We ran r2SCAN+U on Cs2MnAs2O6 (P21, #4) and found that its ΔEf is -1.82 eV atom⁻¹.
We ran r²SCAN on IrIn (Cmcm, #63) and found that its V/N is 17.6 Å3/atom.